DFT results

crystal & symmetry & case & functional & result \\
\hline
Ta,N-codoped polar orthorhombic HfO$_2$ (Pca2₁) with Ta on 3.12% of cation sites and N on 1.56% of anion sites & - & zero external stress, single Hf$_{31}$TaO$_{63}$N SQS cell, concerted ferroelectric switching via tetragonal geometry & r²SCAN+rVV10 & mean travel of the anions relative to the cations 0.571 Å; effective charge of an anion over its travel -1.95 e \\
hexagonal Si$_3$N$_4$ & P6$_3$/m & structure type β-Si$_3$N$_4$, tensile axis ∥ [0001], other σ$_{ij}$ = 0 & r²SCAN & true tensile stress (at 1% tensile strain) 5.20 GPa; true tensile stress (at 2.5% tensile strain) 12.5 GPa; true tensile stress (at 5% tensile strain) 23.3 GPa; true tensile stress (at 7.5% tensile strain) 32.6 GPa; true tensile stress (at 10% tensile strain) 40.4 GPa; true tensile stress (at 12.5% tensile strain) 46.7 GPa \\